Calculated properties

PBEsol+D3 predicts that MgLi2PbS4 [I-42m] (remark: doubtful: it includes the strain energy of another functional's geometry) has a ΔHf of -0.99 eV/atom. PBEsol gives Nb₂Co₂GaBi [I4̄2d] a ΔHf of -0.23 eV/atom. PBEsol gives Cd₂HgZnS₄ [R3m] a ΔHf of -0.53 eV/atom. PET-OMat-S (machine-learned potential) predicts that Ni4Ge [P-1] has a ΔHf of -0.17 eV/atom. optPBE-vdW predicts that CaMgTl₂Al [I4̄m2] has a ΔHf of -0.12 eV/atom. r2SCAN gives Lu₂InSi₂ [Immm] a ΔHf of -0.64 eV/atom. HSE06 predicts that FeRh4ZnCd2 [P4/mmm] (remark: not the ground state; doubtful: it includes the strain energy of another functional's geometry) has a ΔHf of -0.31 eV/atom. MACE-MPA-0 (machine-learned potential) predicts that W₂Ru₂Cu₃Ni [Cm] has a ΔHf of 0.19 eV/atom. PBEsol predicts that WSO₆ [Cmmm] has a ΔHf of -1.31 eV/atom. r2SCAN predicts that HgCd3TeSe3 [R3m] has a ΔHf of -0.57 eV/atom. r2SCAN predicts that Ca₄RhGa₃ [Pmm2] has a ΔHf of -0.54 eV/atom. r2SCAN predicts that Ca₂ScIn₉ [I4/mmm] has a ΔHf of -0.40 eV/atom. WC predicts that Nb₅MoRu₄ [P4/mmm] (remark: doubtful: it includes the strain energy of another functional's geometry) has a ΔHf of -0.19 eV/atom. SCAN predicts that CuAgHgSiS4 [I-4] (remark: doubtful: it includes the strain energy of another functional's geometry) has a ΔHf of -0.46 eV/atom. r2SCAN+rVV10 predicts that FeSi₂C₆P₆ [P3̄1m] has a ΔHf of 1.18 eV/atom. PET-OMat-S (machine-learned potential) predicts that CsPbBr₃ [I4/mcm] has a ΔHf of -1.45 eV/atom. MS-PBEl gives Sc₃PtGaAl₂SnGe [Ima2] (remark: doubtful: it includes the strain energy of another functional's geometry) a ΔHf of -0.82 eV/atom. PBEsol predicts that LuWO₄ [C2/c] has a ΔHf of -2.73 eV/atom. r2SCAN gives TaRhPdZn [I-4m2] a ΔHf of -0.51 eV/atom. r2SCAN+SOC predicts that Rh5MgAl4 [P4/mmm] has a ΔHf of -1.07 eV/atom. PBEsol gives Sr3SiH2 [Cmcm] a ΔHf of -0.44 eV/atom. vdW-DF-cx gives MgRuAl [Amm2] a ΔHf of -0.25 eV/atom. r2SCAN gives AgCuHgGeS₄ [Ama2] a ΔHf of -0.23 eV/atom. SG4 gives Ga₇N₃As₃Sb [Imm2] (remark: doubtful: it includes the strain energy of another functional's geometry) a ΔHf of -0.05 eV/atom. TM predicts that Ti₄FeNi₃ [P4/mmm] (remark: doubtful: it includes the strain energy of another functional's geometry) has a ΔHf of -0.34 eV/atom. HSE06 gives K₂PdMg₂Cl₈ [C2/m] (remark: doubtful: it includes the strain energy of another functional's geometry) a ΔHf of -1.68 eV/atom. PBEsol gives TaW₂Mo₅ [P4₂/mmc] a ΔHf of -0.08 eV/atom. SevenNet-l3i5 (machine-learned potential) gives NaScS₂ [P6₃/mmc] a ΔHf of -1.74 eV/atom. HSE06 gives Pb₂Zn₄SSe₅ [P3m1] a ΔHf of -0.67 eV/atom. PBEsol predicts that RaSrCaFeS6 [F-43m] (spins ferromagnetic) has a ΔHf of -1.16 eV/atom. HSE06 gives Zr3C2 [P4/mbm] a ΔHf of -0.26 eV/atom. LDA gives Mn2Al3Ga3 [Cmm2] (remark: doubtful: it includes the strain energy of another functional's geometry) a ΔHf of -0.09 eV/atom.